First-principles data

When randomly placed Al atoms on Co sites in CoAl (space group Pm-3m) (2.8 per 100 lattice sites, or 6% of the Co sites) is calculated with GGA-PBEsol, the typical Co–Co nearest-neighbor distance is 2.82 Å, the typical shortest Co–Al distance for each Co atom is 2.43 Å and the typical Al–Al nearest-neighbor distance is 2.76 Å.

When random substitution of cobalt by silicon in CoSi (space group P2₁3, cubic) (6.2 per 100 lattice sites, or 12% of the Co sites) is calculated with GGA-PBEsol (remark: not fully relaxed), the typical Co–Co nearest-neighbor distance is 2.67 Å, the typical shortest Co–Si distance for each Co atom is 2.28 Å and the typical Si–Si nearest-neighbor distance is 2.53 Å.